Relaxed structures from a DFT study of the aqueous cleavage of the Y-O bond of Y(OH)2(H2O)-OY(OH)2(H2O) (a cluster model of Y2O3) by HF2⁻; 3 further explicit waters

They can include metastable forms and fragments. Learned potentials proposed many of the starting structures.

An intermediate (2 F, 15 H, 10 O and 2 Y atoms, charge -1, singlet), relaxed in B3LYP-D4 in a continuum of water:
29
pbc="F F F"
O -3.411 1.429 -0.089
Y -1.525 0.363 -0.137
O -1.622 0.031 2.319
O -0.142 2.073 0.323
O 0.051 -1.241 0.192
Y 2.262 -1.073 -0.454
O 2.683 -0.683 1.695
O 1.221 -0.897 -2.64
O 2.068 1.33 -0.747
F 4.234 -0.785 -1.278
F 2.441 -3.202 -0.597
O -1.071 0.199 -2.308
O -2.986 -1.633 -0.157
O 0.86 1.042 2.654
H 2.095 1.626 -1.669
H 0.291 -0.456 -2.566
H -0.378 3.008 0.26
H -3.83 -1.576 -0.631
H 3.575 -0.443 1.983
H 1.087 -1.732 -3.113
H 1.199 1.705 -0.357
H -0.718 0.332 2.616
H -2.253 0.592 2.794
H -2.585 -2.47 -0.44
H -1.3 0.865 -2.969
H -0.042 -1.735 1.018
H -4.349 1.391 0.129
H 0.587 1.541 1.843
H 1.556 0.398 2.325

An intermediate (2 F, 15 H, 10 O and 2 Y atoms, charge -1, singlet), relaxed in B3LYP-D4 in a continuum of water:
29
pbc="F F F"
O -3.121 -0.717 1.129
Y -1.383 0.96 0.57
O -0.086 0.483 2.565
O 0.196 2.487 0.156
O -0.41 -1.005 -0.069
Y 1.432 -1.064 -1.416
O 0.977 -3.073 -2.125
O 0.028 0.277 -2.748
O 2.213 0.872 -0.17
F 3.058 -0.682 -2.764
F 2.334 -0.264 2.232
O -2.073 1.094 -1.565
O -2.763 2.23 1.696
O 2.629 -2.034 0.434
H 1.461 1.554 -0.088
H -0.842 0.652 -2.318
H 0.081 3.071 -0.606
H -3.174 -1.507 0.568
H 1.536 -3.64 -2.671
H 0.42 0.994 -3.268
H 2.358 0.571 0.762
H -0.521 -1.773 0.508
H -0.089 1.154 3.264
H 0.873 0.184 2.465
H -2.401 1.931 -1.922
H -3.559 2.005 2.192
H -4.036 -0.417 1.243
H 2.53 -1.428 1.236
H 2.334 -2.914 0.709

The products' complex (2 F, 15 H, 10 O and 2 Y atoms, charge -1, singlet), relaxed in B3LYP-D4 in a continuum of water:
29
pbc="F F F"
O -2.065 1.599 -0.132
Y -1.293 0.704 1.762
O -2.501 1.369 3.415
O 0.517 2.009 1.581
O 0.342 -0.688 2.864
Y 1.863 -1.164 -1.071
O 2.067 -1.412 1.116
O -2.026 -1.29 1.027
O 1.445 1.154 -0.666
F 3.82 -0.601 -1.704
F 2.169 -3.169 -1.739
O -0.464 -1.682 -0.94
O -0.731 1.572 -2.337
O 0.899 -0.435 -3.218
H 0.763 1.478 -1.296
H -1.955 -2.049 1.623
H 1.192 1.96 2.271
H -1.31 1.591 -1.489
H 2.72 -2.02 1.488
H -1.11 -1.552 -0.14
H 1.137 1.496 0.247
H -0.028 -1.495 3.251
H -3.386 1.072 3.664
H -0.894 2.403 -2.805
H -0.995 -1.558 -1.74
H 1.053 -1.007 2.187
H -3.009 1.499 -0.317
H 0.255 0.295 -3.036
H 1.527 -0.078 -3.866

The products' complex (2 F, 15 H, 10 O and 2 Y atoms, charge -1, singlet), relaxed in B3LYP-D4 in a continuum of water:
29
pbc="F F F"
O -3.318 -1.507 1.193
Y -1.931 0.082 0.921
O -2.401 1.396 2.594
O -0.413 1.815 0.121
O -0.058 -0.908 1.678
Y 2.81 -0.456 -0.985
O 1.301 -2.201 -0.138
O 0.854 0.517 -1.727
O 4.016 1.289 -1.533
F 3.05 -1.671 -2.73
F 4.415 -1.392 0.113
O -1.409 -0.667 -1.339
O -3.522 1.384 -0.437
O 2.126 0.443 1.19
H 3.689 2.098 -1.947
H -0.501 -0.276 -1.594
H 0.144 1.396 -0.624
H -3.416 1.308 -1.399
H 0.708 -2.598 -0.793
H 0.902 1.004 -2.561
H 0.23 2.061 0.803
H -0.084 -1.384 2.52
H -3.11 1.283 3.24
H -3.552 2.337 -0.258
H -1.345 -1.625 -1.465
H 0.703 -1.789 0.568
H -3.952 -2.229 1.193
H 1.288 -0.041 1.493
H 2.773 0.332 1.902

The reactants' complex (2 F, 15 H, 10 O and 2 Y atoms, charge -1, singlet), relaxed in B3LYP-D4 in a continuum of water:
29
pbc="F F F"
O -1.633 -1.452 3.629
Y -1.289 -0.988 1.562
O -2.671 -1.165 -0.14
O -0.463 -3.061 0.746
O 0.683 -0.236 0.904
Y 1.06 -0.079 -1.389
O -1.238 0.38 -1.721
O 1.77 0.173 -3.382
O 3.255 0.31 -0.468
F 2.494 1.916 1.318
F -1.563 2.602 -0.376
O 0.992 2.3 -0.791
O 0.72 -2.27 -1.352
O -2.024 1.267 1.715
H -2.427 -1.704 4.116
H -3.582 -0.846 -0.096
H 0.176 -3.525 1.308
H 1.181 0.487 1.33
H -1.835 -0.254 -1.205
H 2.211 0.34 -4.22
H 3.091 0.971 0.289
H 3.898 0.725 -1.062
H -1.439 1.265 -1.309
H 0.049 2.529 -0.568
H 1.507 2.33 0.061
H 0.038 -2.824 -0.134
H 0.624 -2.816 -2.144
H -1.738 1.783 2.484
H -1.846 1.843 0.897
